When Fe₂Sb₃ in R3̄c, rhombohedral (under biaxial strain of -1.5% in the (0001) plane) is calculated with PBEsol+DMFT, the highest long-lived on-site d-electron moment in the paramagnetic (PM) phase is 0.383 μ_B, the largest instantaneous d-shell moment m_inst is 1.726 μ_B and the quasi-particle mass in units of the bare band mass is 1.474.

We ran GGA-PBEsol on TiMnRh₂ in P4/mmm, tetragonal (fixed ScMnRh₂ cell) and found that its DOS near E_F (about ±0.2 eV) is 0.490 states/eV per atom, its average band velocity magnitude at E_F is 3.314 10⁵ m/s, its spin polarisation in the vicinity of the Fermi level is 6.27 %, its largest local magnetic moment (spin contribution) is 3.747 μ_B, its MAE (positive for easy axis) is -0.003 meV per atom and its MAE density (easy axis if positive) is -0.027 MJ/m³.

We ran MACE-MPA-0+D3(BJ) (machine-learned potential) on ordered AlSb₀.₆As₀.₄ in C2, monoclinic (remark: without LO-TO splitting) and found that its highest phonon wavenumber at q = 0 (without LO–TO splitting) is 327 cm⁻¹.

We ran GGA-PBEsol on ScCu2Si2 in I4/mmm (at 16 GPa) and found that its unit-cell parameter a is 3.633 angstrom, its c is 9.813 angstrom, its theoretical density is 5.852 g/cc, its avg. NN distance r_NN is 2.344 angstrom and its average distance from the Sc site to its 16 nearest neighbors is 2.923 angstrom.

We ran GGA-PBEsol on CaCrH₆ in R3̄, rhombohedral and found that its DOS near E_F (about ±0.2 eV) is 0.132 states/eV per atom and its spin polarisation in the vicinity of the Fermi level is 4.99 %.

When W₅Mo₇ in P2/m, monoclinic (under biaxial strain of -2% in the (001) plane) is calculated with r²SCAN, the E_strained − E_unstrained is 20.44 meV per atom and the average in-plane stress (σ_xx + σ_yy)/2 (tensile > 0) is -10.53 GPa.

When ordered Cs₂Rb₀.₅K₀.₅Sb in P6̄2m, hexagonal is calculated with BEEF-vdW, the calculated band gap E_g is 0.19 eV.

We ran PET-OMat-S (machine-learned potential) on Mg5ZnS2Te4 in Cm and found that its compression modulus is 41 GPa.

We ran GGA-PBEsol on Cu2CdGeS2Te2 in Fmm2 (+0.75% uniaxial strain along [001]) and found that its E_strained − E_unstrained is 0.150 meV per atom and its uniaxial stress (tension positive) is 0.306 GPa.

When Ba2LaAcO4Br2 in Amm2 (on the lattice of Ba2LaAcO4I2) is calculated with GGA-PBEsol, the 50th-percentile optical transition energy is 7.593 eV.

We ran GGA-PBEsol on Cu6PbWSe8 in F-43m and found that its formation energy from the elements is -0.24 eV/atom.

We ran r²SCAN on Si₂CGe in Cm, monoclinic ((001) in-plane biaxial strain of +1.5%, no out-of-plane cell relaxation) and found that its DOS near E_F (about ±0.4 eV) is 0.073 states/eV per atom and its average in-plane stress (σ_xx + σ_yy)/2 (tensile > 0) is 4.149 GPa.